LAK predicts that MgY2Au [P4/mmm] has an energy of formation of -0.5 eV/atom.